TaNbCo6 [Fm-3m] was studied in vdW-DF-cx, where its B0 equals 265 GPa.
CsRbPb2STe2 [Cm] (+5.4% shear strain between [001] and [010]) was studied in DFT-LDA, where its computed lowest direct band-gap energy E_dir equals 1.212 eV.